Calculations on an O atom (bonded to 3 In and 1 Zn; 2.67 Å from the defect) at interstitial H (charge -1; as H on metal; nearest metals In at 1.8 Å, In at 1.9 Å, Zn at 2.6 Å, Ga at 2.8 Å and In at 3.4 Å) in low-density a-InGaZnO4 model with ρ = 5.24 g·cm⁻³ with r2SCAN (remark: not checked against measurements; a learned potential made the glass; usually not the lowest form at this charge; includes a lasting rearrangement of the glass; without the cell's charged background, about 0.2 eV higher per unit of positive charge; with the core hole its sign may differ) yield an initial-state O 1s binding-energy shift (relative to its element's mean in the defect-free film) of -0.18 eV and an initial-state O 1s binding-energy shift (relative to the same atom without the defect) of 0.04 eV.

Calculations on the reaction HfCl4 → HfCl4* (between the inhibitors) at a full inhibitor layer of ethanol (bound by EtOH → C2H5O* + ½ H2; 6.7 per nm²), less one molecule per cell, on pristine TiN(100) (1.78 nm² surface unit cell) with r2SCAN+rVV10 (remark: not checked against measurements; the top may be a constrained point on the way into the layer) yield a transition-state energy (relative to the separated reactants) of -0.38 eV and an activation barrier (from the adsorbed state) of 0.15 eV.

Calculations on substitutional Zn at a site 4.4 Å below the W(110) surface with rev-vdW-DF2 yield a height of Zn above the clean surface's top atoms of -4.45 Å, a displacement of Zn from the lattice site of 0.03 Å, a distance from Zn to the nearest W of 2.75 Å, a Bader charge of Zn of 0.00 e and a largest displacement of a host atom of 0.05 Å.

Calculations on Ta(CO)3 adsorbed on Al-terminated Al3Ta(110) with rev-vdW-DF2 yield a net Bader charge on the adsorbate of -0.80 e, a work function change on adsorption (one adsorbate per 1.4 nm²) of 0.99 eV and a highest harmonic wavenumber of the adsorbate of 1924 cm-1.

With rev-vdW-DF2, we obtain for CH2C on Si-terminated MnP-type RhSi(011), axes b < a < c (remark: this method missed its lab check) a formation energy (against CH4(g) and H2(g)) of 2.80 eV.

With r2SCAN+rVV10//rev-vdW-DF2, we obtain for Al(CH3)2ClF* → Al(CH3)2F* + Cl* on the Al-terminated Al3Ti(110) surface (remark: the same calculation in rev-vdW-DF2 missed its lab check) an activation barrier from the adsorbed reactant of 0.54 eV.

With r2SCAN, we obtain for polar orthorhombic (Pca21) ZrO2 with Y on 6.25% of the cation sites and compensating vacancies on 1.56% of the O sites ((111) film at -2% biaxial strain, one quasi-random Zr30Y2O63 cell, single domain, axis 1 the long one and 3 along the polarization as counted from fluorite) (remark: not checked against measurements) a piezoelectric constant d33,f of a clamped film (along its normal) of -4.00 pm/V.

With PBE0-D3(BJ)/SMD//B3LYP-D4, we obtain for the aqueous-phase reaction between H2O2 and GeHF(SiH3)2 forming H2O and GeF(OH)(SiH3)2 (1 mol dm⁻³ in pure water, undissociated forms, no explicit solvent) (remark: checked against only a few measurements) a Gibbs energy of reaction at 25 °C of -366.9 kJ/mol.

Calculations on NO on OH-terminated hexagonal La2O3(0001) with 10.0 OH per square nanometre (undissociated, 0.83 molecules/nm²) with HSE06-D3//r2SCAN+rVV10 (remark: not checked against measurements; one of several forms of this termination; the surface is metastable, as it has a lower form) yield an adsorption energy (negative if bound) of -0.29 eV.

Calculations on indium-doped wurtzite AlN, 16.7% of cation sites, column-ordered along the c direction (variable-cell relaxation to zero stress, Al40In8N48 supercell, single-domain state) with r2SCAN+rVV10 (remark: this method missed its lab check) yield a piezoelectric constant d33 of 5.4 pm/V, a piezoelectric constant d31 of -2.3 pm/V, a piezoelectric constant d15 of -3.3 pm/V and a piezoelectric constant d33,f of a clamped film (along c) of 4.00 pm/V.

Calculations on the gas-phase protolysis transition state [WCl5···CH3CH(CH3)OH]‡ leading to W(CH3CH(CH3)O)Cl4 + HCl (on the doublet surface) with ωB97X-D3(BJ) yield a magnitude of the imaginary frequency of 910 cm-1, a total Hirshfeld charge on the first reactant's atoms of -0.14 e and a net spin population on the first reactant's atoms of 1.00.

With optB88-vdW//rev-vdW-DF2, we obtain for the reaction Ru(dmbd)(CO)* → Ru(dmbd)* + CO* on Ru(10-15) (dmbd: 2,3-dimethylbutadiene) (remark: the same calculation in rev-vdW-DF2 missed its lab check) an activation barrier from the adsorbed reactant of 0.25 eV.